DFT results

According to RPBE on r²SCAN geometries, K on Ta's site in amorphous Ta4N5 (mean over sites) (remark: not checked against measurements; a learned potential made the glass; some hops differ from the host atom's; only 1 site gave a value; sites were chosen for an easy hop of the host's atom) has a binding energy to a neighbouring Ta vacancy (positive if they attract) of -0.35 eV and an activation energy of the vacancy hop relative to Ta's own (barrier difference less binding) of 1.99 eV.
At the r2SCAN meta-GGA level, Li on Ta's site in amorphous Ta2N (mean over sites) (remark: not checked against measurements; a learned potential made the glass; sites were chosen for an easy hop of the host's atom) shows a binding energy to a neighbouring Ta vacancy (positive if they attract) of 0.31 eV.
According to RPBE on r²SCAN geometries, Ge on Ta's site in amorphous Ta4N5 (mean over sites) (remark: not checked against measurements; a learned potential made the glass; sites were chosen for an easy hop of the host's atom) has a binding energy to a neighbouring Ta vacancy (positive if they attract) of 0.05 eV, a barrier to hop into a neighbouring Ta vacancy of 0.85 eV and an activation energy of the vacancy hop relative to Ta's own (barrier difference less binding) of -0.34 eV.
At the PBEsol on r²SCAN geometries level, Cu-for-Ta substitution in amorphous Ta39Al14N47 (averaged over sites) (remark: not checked against measurements; a learned potential made the glass; some hops differ from the host atom's; sites were chosen for an easy hop of the host's atom) shows a binding energy to a neighbouring Ta vacancy (positive if they attract) of -0.59 eV and an activation energy of the vacancy hop relative to Ta's own (barrier difference less binding) of -0.59 eV.